First-principles data

compound & space group & system & functional & remark & result \\
\hline
NH adsorbed on α-cristobalite SiO2(101) with 4.9 single silanols per nm² & - & coverage 0.61 per nm², intact & HSE06-D3//r²SCAN+rVV10 & the same calculation in r2SCAN+rVV10 missed its lab check; at best metastable, as a reacted form is lower in r2SCAN+rVV10 & adsorption energy (negative if bound) -0.36 eV \\
non-crystalline In-Ga oxide of metal composition In:Ga = 1:5 & - & H atom (neighbours Ga at 1.57 Å (which has 3 O); nearest O at 2.66 and 2.73 Å) at an O vacancy holding one H (charge 0; as H on metal; the missing O was bonded to 1 In and 2 Ga; nearest metals Ga at 1.9 Å, In at 2.1 Å, Ga at 2.1 Å, Ga at 3.1 Å and Ga at 3.6 Å) & r2SCAN meta-GGA & a learned potential made the glass; this form is never the stable one in HSE06 & net s spin on the atom (in its PAW sphere) 0.018 electrons \\
vacancy of P in free-standing monolayer phosphorene & - & - & rev-vdW-DF2 & such values missed their lab check & transition level above valence band (0/-1) 0.65 eV; transition level below conduction band (0/-1) 0.13 eV; transition level relative to the vacuum level (0/-1) -4.50 eV \\
zinc-blende Si$_{0.5}$Ge$_{0.5}$ & - & Mn at an interstitial site, ordered-alloy cell, N↑ − N↓ equivalent to 4 μB with defect charge +1 and 3 μB with defect charge 0 & HSE06 + one-dimensional multiphonon theory & the spin is unsure; from an extrapolated curve; near or past the s-wave limit, so it only shows fast capture; such values missed their lab check badly, and real capture can be far faster & direct multiphonon capture cross-section at 300 K (electron capture at charge +1) 3.3e-13 cm²; direct multiphonon capture cross-section at 150 K (electron capture at charge +1) 8e-13 cm²; direct multiphonon capture cross-section at 450 K (electron capture at charge +1) 1.9e-13 cm²; direct multiphonon capture coefficient at 300 K (electron capture at charge +1) 6.7e-06 cm³/s; activation energy of the capture cross-section near 300 K (electron capture at charge +1) -0.03 eV \\
corundum (alumina) & - & Si substitutional on Al adjacent to H at an interstitial site, charge +1, spin 1/2, about C1 symmetry, nucleus: O with 4 Al at 1.86 to 1.99 Å and 1 H at 2.02 Å, 2.02 Å from the atom with the most spin & HSE06 hybrid DFT & this charge is never the stable one & principal ¹⁷O hyperfine value (smallest in size) -32.4 MHz; principal ¹⁷O hyperfine value (middle in size) -32.5 MHz; principal ¹⁷O hyperfine value (largest in size) -63.8 MHz; core-polarization part of the isotropic ¹⁷O hyperfine coupling 7.81 MHz \\
B1 magnesium oxide & - & Y substitutional on Mg, charge +1, atom: Mg with 6 O at 2.05 to 2.16 Å, 3.1 Å from the defect & PBEsol ΔSCF on r²SCAN geometries & such values missed their lab check, which had only other elements; the frozen core may make Mg's shifts 10 to 20% too large & core-level Mg 2p binding-energy shift (relative to the perfect crystal) 0.48 eV \\
(30$\bar{3}$2)[1$\bar{2}$10] STGB in hcp Zr & - & - & r2SCAN meta-GGA & this method missed its lab check; r2SCAN puts another bulk phase lower; a lower structure may exist; may depend on the cell's size & grain boundary energy 0.546 J/m²; excess volume per area -0.01 Å \\
SiCl$_3$I* → SiCl$_3$* + I* on the Si-terminated tetragonal MoSi$_2$(112) surface & - & - & harmonic transition-state theory on RPBE//rev-vdW-DF2 & the reactant is unbound in this method, so this means little & log10 of the forward rate constant in s⁻¹ (200 °C) 5.9; log10 of the forward rate constant in s⁻¹ (300 °C) 7.1; log10 of the forward rate constant in s⁻¹ (400 °C) 7.9 \\
β-Si$_3$N$_4$(0001) (6.0 NH$_2$/nm², 6.0 NH/nm²) & - & O atom (in C4H8O; bonded to C, and to Si of the surface) of reacted butanal (turned into C4H10NO (with NH2 from the slab, on Si)), adsorption density 0.67 nm⁻² & r²SCAN ΔSCF on r²SCAN+rVV10 geometries & its lab check passed, but had no case like this; other products may be lower & core-level O 1s binding energy (from the vacuum level of the adsorbate-free surface, calibrated to one measured line) 535.82 eV \\
non-crystalline In-Ga oxide of metal composition In:Ga = 2:1 & - & O atom (neighbours In at 2.06 Å (which has 5 O), In at 2.20 Å (6 O), In at 2.27 Å (6 O); 3.36 Å from the defect) at an O vacancy (charge +1; the missing O was bonded to 4 In; nearest metals In at 2.1 Å, In at 2.1 Å, In at 2.4 Å, In at 2.4 Å and Ga at 3.8 Å) & HSE06 on r²SCAN geometries & a learned potential made the glass; it may ionize in a larger cell & net s spin on the atom (in its PAW sphere) 0.004 electrons; net p spin on the atom (in its PAW sphere) 0.052 electrons \\
SiO$_2$/GaN(1$\bar{1}$00) interface with a nearby nitrogen vacancy & - & 3.3 Å into the GaN from interface 1, total charge +2, reaction: H in the N vacancy → the vacancy + H on a nearby anion & r²SCAN + transition-state theory with a kT/h prefactor & one path at one site in one model; not checked against measurements & log10 of the zero-point-corrected forward rate per second (at 125 °C) -11.8; log10 of the zero-point-corrected forward rate per second (at 400 °C) -1.5; log10 of the zero-point-corrected reverse rate per second (at 125 °C) 1.2; log10 of the zero-point-corrected reverse rate per second (at 400 °C) 6.2 \\
wurtzite AlN with Mg on 12.5% of the cation sites and W on 4.17% of the cation sites & - & stress-free, one quasi-random Al40Mg6W2N48 cell & HSE06 hybrid DFT & - & longitudinal sound speed along c at open circuit 9.47 km/s \\
oxidative attack of CH3C(O)OOH on the Ge–H bond of the SiGe model cluster GeH$_2$(SiH$_3$)-H in aqueous solution & - & oxidation by a one-step mechanism, 1 mol dm⁻³ etchant, 3 explicit water molecules added & ωB97M-V/SMD//B3LYP-D4 & this method missed its lab check & electronic energy of the reactant complex relative to the separated reactants -27.6 kJ/mol; electronic energy of the product complex relative to the separated reactants -397.9 kJ/mol \\
Si dangling bond (backed by two N and one O) with added Br near the interface of SiO2 on Si3N4 & - & in the amorphous Si$_3$N$_4$, 0.7 Å away from interface 2 & r2SCAN meta-GGA & one site in one model; the site was built around H, so may be tight; a lower structure may be missing; not checked against measurements & passivation reaction energy (negative if exothermic) exchanging atoms with Br2 molecules (Fermi level at mid-gap of amorphous Si3N4) -2.15 eV; passivation reaction energy (negative if exothermic) from HBr, releasing 1/2 H2 (Fermi level at mid-gap of amorphous Si3N4) -1.62 eV \\
hexagonal gallium nitride & - & W substitutional on Ga, ground-state configuration in each charge state & HSE06 hybrid DFT & not checked against measurements & lowest principal value of the elastic dipole (positive if it expands the crystal) (charge +1, Fermi level at the valence band top) 2.4 eV; middle principal value of the elastic dipole (positive if it expands the crystal) (charge +1, Fermi level at the valence band top) 8.5 eV; highest principal value of the elastic dipole (positive if it expands the crystal) (charge +1, Fermi level at the valence band top) 8.5 eV \\
a-Ir$_{65}$B$_{35}$ & - & melt-and-quench method & DFT (PBEsol) & a learned potential made the glass & density of states at the Fermi level 0.64 states/(eV atom) \\
NiSi$_2$ (nickel disilicide) & Fm$\bar{3}$m & randomly placed interstitial H atoms, concentration of 12.1 per 100 host sites & DFT (PBEsol) & many defects may have changed form on relaxing; not fully relaxed & root-mean-square displacement of the atoms from their lattice sites 0.27 Å; largest principal strain against the perfect crystal at equal volume (in any cell, uncertain by up to 2 points) 1.2 %; mean number of Si neighbors of an interstitial 7.3; mean number of Ni neighbors of an interstitial 3.5 \\
TiSi$_2$ (titanium disilicide) & Cmcm & Al substitutional on Si, Si 4c site with nearest-neighbor Si at 2.38 Å & PBEsol + defect scattering theory & not checked against measurements & residual resistivity in the dilute limit (averaged over directions) 4.94 μΩ cm per at.% \\
gas-phase abstraction TiCpCl3 + H → TiCpCl2 + HCl & - & - & PBE0-D3(BJ)//ωB97X-D3(BJ) & the same calculation in ωB97M-V missed its lab check on activation energies & activation enthalpy at 298 K (from separated reactants, doublet path) 12.2 kJ/mol \\
gas-phase electron–AlFBr collision process yielding the AlF⁺ fragment ion, a neutral Br atom and 2 free electrons & - & - & CCSD(T)//ωB97X-D3(BJ) & not checked against measurements & thermochemical threshold energy at 0 K 11.82 eV \\
bare Ru(0001) & - & reaction Hf(OiPr)4 → C12H27HfO4* + H* (by C-H scission; Hf(OiPr)4 = tetraisopropoxohafnium) at a full inhibitor layer of aniline (bound by aniline → C6H6N* + ½ H2; 1.9 per nm²), 1.57 nm² cell & optB88-vdW//r²SCAN+rVV10 & not checked against measurements & reaction energy (from the separated reactants to the adsorbed products) -1.46 eV \\
β-gallium oxide & C2/m & Zn substitutional on Ga, charge 0, spin 1/2, on the Ga site with 4 O at a mean 1.84 Å, about Cs symmetry, nucleus: Ga with 6 O at 1.88 to 2.10 Å, 4.35 Å from the atom with the most spin, mean of 2 alike & HSE06 hybrid DFT & the isotropic part lacks core polarization & principal ⁶⁹Ga hyperfine value (smallest in size) -2.81 MHz; principal ⁶⁹Ga hyperfine value (middle in size) -3.56 MHz; principal ⁶⁹Ga hyperfine value (largest in size) -3.76 MHz \\
aqueous conversion of [Cu(C2H8N2)(H2O)3]²⁺ (square pyramidal, doublet, ligand bound by 2 amine N) to [Cu(C2H8N2)(H2O)4]²⁺ (octahedral, doublet, ligand bound by 2 amine N) & - & balanced by liquid water; ligand, in any protonation state: ethylenediamine & LC-ωPBE-D3(BJ)/SMD//B3LYP-D4 with no outer waters & not checked against measurements & standard Gibbs energy change at 25 °C 7.5 kJ/mol \\
diffusion of the Al vacancy along the coincidence interface of RuAl(110) with Ti(0001) & - & 10:18 coincidence cell, rotation angle 5.3°, Ti strained by -2.2% and -4.2% & RPBE & the same calculation in r2SCAN missed its lab check; an idealized interface; metastable, as the host can rebuild around the defect; not relaxed in its magnetic state & migration barrier in the easiest direction minus the bulk's -0.06 eV; migration barrier in the easiest direction minus the bulk's, plus the segregation energy -0.85 eV \\